Computed values

Ag5TeSe6 [C2/m] by DFT (r2SCAN) → electronic density of states N(EF) with SO coupling 0.52 per eV per atom
Zn₂Pt₃Ac [#191] by DFT (r2SCAN) → electronic density of states N(EF) with SO coupling 0.33 per eV per atom
HfMg₅Sc₄ [#123] by DFT (r2SCAN) → electronic density of states N(EF) with SO coupling 0.91 per eV per atom, cohesion energy calculated with SO coupling 3.05 eV atom⁻¹
SrBaSb [#216] by r2SCAN+rVV10 → electronic density of states N(EF) with SO coupling 0.52 per eV per atom